Simulation summary

When ZrMoAl in Amm2 is calculated with r2SCAN meta-GGA (remark: 38% if the elements aren't told apart), the share of the equilibrium shape on its main form of face is 24.7 %. We ran r2SCAN, harmonic on ScTi2N3 (scandium titanium nitride) in No. 164 and found that its lowest optical phonon at Γ (negative if imaginary) by r2SCAN is 188 cm⁻¹, its highest phonon at Γ without the LO shift by r2SCAN is 588 cm⁻¹, its lowest phonon among the waves that double the cell (negative if imaginary) by r2SCAN is 125 cm⁻¹, its most imaginary phonon (negative, or 0 if there is none) by r2SCAN is 0 cm⁻¹, its top of the phonon spectrum by r2SCAN is 644 cm⁻¹ and its mean phonon frequency by r2SCAN is 398 cm⁻¹. We ran DFT (PBEsol) on Sc4InN3 (scandium indium nitride) in No. 194 and found that its shear modulus is 103 GPa and its Young's modulus is 248 GPa. We ran DFT (PBEsol) on Sr4IrZn3 intermetallic in No. 25 and found that its shear modulus is 15 GPa and its Young's modulus is 40 GPa. We ran r2SCAN meta-GGA on B2 ScCu in No. 221 and found that its spin polarisation of the current, negative for the minority spin is 0.00 %, its lowest plasma frequency of any direction is 5.60 eV, its highest plasma frequency of any direction is 5.60 eV, its resistivity times mean free path is 9.3 10⁻¹⁶ Ω m², its resistivity times mean free path, along the best axis is 9.3 10⁻¹⁶ Ω m² and its resistivity times mean free path, along the worst axis is 9.3 10⁻¹⁶ Ω m². We ran r2SCAN meta-GGA on the (111) Zr7O11N2 surface in No. 1 and found that its surface energy is 1.19 J/m2. When Ti5NbC3 (titanium niobium carbide) in No. 12 is calculated with r2SCAN meta-GGA (remark: 70% if the elements aren't told apart), the share of the equilibrium shape on its main form of face is 50 %. When Cu16Zn8Sn7CS32 in Cm is calculated with r2SCANh, the formation energy is -0.54 eV/atom.